Computed values

Within SevenNet-l3i5 (machine-learned potential), ScCo₂Pb [Fm-3m, #225] is found to have a formation energy of -0.19 eV per atom.

Pb2HfSe4 [I4/mmm] was studied in r2SCAN+SOC, where its formation energy equals -0.73 eV per atom.

NbCu₅ [F-43m, #216] was studied in MACE-MPA-0 (machine-learned potential), where its formation energy equals 0.10 eV per atom.

ordered Sr₁.₅Ca₀.₅Ga [P4/mmm, #123] was studied in r²SCAN, where its formation energy equals -0.28 eV per atom.

Within r²SCAN, Tl3InP2As2 [C2] is found to have a formation energy of -0.02 eV per atom.

MnFeAuAl₃ [I4/mmm, #139] was studied in SCAN+rVV10 (remark: doubtful), where its formation energy equals -0.37 eV per atom.

Within SCAN, ZrTiCu₄In₂ [P4/mmm, #123] is found to have a formation energy of -0.26 eV per atom.

TiWNiAl [F-43m] was studied in SCAN, where its formation energy equals -0.11 eV per atom.

ordered Ge₀.₇₅Si₀.₂₅ [P3m1, #156] was studied in PBEsol, where its formation energy equals 0.02 eV per atom.

GaSbAs₂ [R-3m, #166] was studied in SOGGA, where its formation energy equals -0.03 eV per atom.

MoNbAl6 [C2/m] was studied in TM (remark: doubtful: it includes the strain energy of another functional's geometry), where its formation energy equals -0.36 eV per atom.

SrPtBi₂ [Cmmm, #65] was studied in r²SCAN, where its formation energy equals -0.66 eV per atom.